Computed values

[WC] orthorhombic V2AlB2 in Cmmm: magnetization M = 0.2 μB/atom
[LDA] trigonal MnFeTe2 (10-10) surface in P-3m1, 3.6 Å film: magnetization M = 1.6 μB/atom
[vdW-DF2] alpha-chromium (001) surface, 9.8 Å film (remark: doubtful): magnetization M = 0.5 μB/atom
[RPBE] orthorhombic Ti2TaNbO8 in Immm: magnetization M = 0.1 μB/atom
[WC] cubic cobalt (001) surface in Fm-3m, 14.1 Å film: magnetization M = 1.7 μB/atom
[GGA-PBEsol] tetragonal dimanganese antimonide (100) surface in P4/nmm, 7.7 Å film (remark: not the ground state): magnetization M = 1.8 μB/atom
[r²SCAN] La2Co3 in Cmce: magnetization M = 0.5 μB/atom
[GGA-PBE] beta-iron monoboride (001) surface, 4.0 Å film: magnetization M = 1.0 μB/atom